Simulation summary

compound & system & theory & remark & thermodynamic charge transition level ε(+1/-3) referenced to the In0.5Ga0.5As valence band maximum [eV] \\
\hline
V_Ga near the interface of an Al2O3 layer on the As-terminated In0.5Ga0.5As(001) surface & 8.3 Å into the In0.5Ga0.5As from interface 1, the upper As-terminated (001) face of In0.5Ga0.5As against Al2O3, site bonded to 4 As & HISS & one site in one model; the defect moves or rebonds away from this site; not converged with the cell's size; the same calculation in HSE06 missed its lab check & 0.74 \\